Computed values

Within hybrid DFT (HSE06), KGaGeSeS3 (P1) is found to have a formation energy of -0.79 eV per atom.
Within hybrid DFT (HSE06), Ta2GeB (P6_3/mmc) is found to have a lowest optical phonon at the zone centre (negative if imaginary) of 80.93 cm⁻¹.
As measured, unstrained Bi2S3 (Pnma) has a band gap of 1.3 eV (298 K). bismuthinite (Bi2S3) (Pnma) (+3.6% shear strain between [010] and [100]) was studied in LDA (VWN), where its computed band gap equals 1.30 eV.
Within DFT (r2SCAN), In5GaAs2Sb4 (C2) (+4.5% biaxial strain in the (001) plane, other dimensions held) (remark: without LO-TO splitting) is found to have a highest zone-center phonon frequency of 188 cm⁻¹.
Within DFT (PBEsol), CsAgMgTe2 (I-4m2) (+3% uniaxial strain along [100], other dimensions held) (remark: without LO-TO splitting) is found to have a highest zone-center phonon frequency of 247 cm⁻¹.
When RuSi2 (phase not stated) is measured, the formation enthalpy is -16 kcal/mol (298 K). RuSi2 (I4/mcm) was studied in DFT (LDA) (remark: doubtful: it includes the strain energy of another functional's geometry), where its formation energy equals -0.36 eV per atom.
Within r2SCAN+D3(BJ), Bi2SSeTe (P21/m) is found to have a hole mass (harmonic mean over directions) of 0.225 m_e.
Within DFT (r2SCAN), Al2BP3 (P3m1) (at 6 GPa) (remark: without LO-TO splitting) is found to have a highest zone-center phonon frequency of 739 cm⁻¹.